Simulation summary

| Crystal | System | Theory | Si-C distance at the transition state (a bond that the reaction forms, shorter of two) [Å] | Si-C distance at the transition state (a bond that the reaction forms, longer of two) [Å] | Si-Si distance at the transition state (a bond that the reaction breaks) [Å] |
|---|---|---|---|---|---|
| dimerized Si(100)-(2×1) with one terminal Si-F bond per dimer atom | etch step (*Si)2(*SiF)SiF + CF2(g) → (*Si)(*SiF)SiF-CF2-*Si (CF2 inserting into the Si-Si back bond), 1.18 nm² surface cell | r²SCAN+rVV10 | 1.90 | 2.50 | 2.60 |